DFT results

According to SevenNet-0 (machine-learned potential), ordered Ta<sub>0.5</sub>Nb<sub>0.5</sub>Co<sub>3</sub> (space group P-6m2) (uniaxial strain ε = +1.2% along [1-100]) has an E(ε) − E(0) of 0.666 meV atom⁻¹ and a uniaxial tensile stress (negative in compression) of 1.491 GPa.